Compound & Case & Method & Remark & Energy relative to the polar o-phase (Pca2_1) film [meV per formula unit] \\
\hline
t-HfO2:La (P42/nmc) with 6.25% La on the cation sublattice and 1.56% charge-compensating V_O on the O sublattice & -3% biaxial strain relative to the polar phase's (001) plane, lowest-energy orientation for this phase, one Hf30La2O63 SQS cell & HSE06 on r²SCAN+rVV10 geometries & the same calculation in r2SCAN+rVV10 missed its lab check; the tetragonal cell is distorted, and is tetragonal only on average & 23.0 \\